1. orthorhombic RhSi (Pnma), interstitial B diffusion: r2SCAN+rVV10 on rescaled r2SCAN geometries (remark: not checked against measurements) migration energy Em along [100] excluding zero-point energy 0.94 eV, diffusion barrier along [100] with r2SCAN zero-point correction 0.94 eV
2. orthorhombic TiSi2 (Fddd), interstitial P diffusion, at rest P takes a site of Si and pushes that atom out, with a the shortest axis and c the longest: r²SCAN (remark: not checked against measurements; a lower, broken-up form of the interstitial isn't counted; an unconverged hop may be higher; the path seems to pass a lower site, so the real barrier is higher) migration energy Em along [100] excluding zero-point energy 0.24 eV, energy barrier to diffusion along [100] with zero-point correction 0.22 eV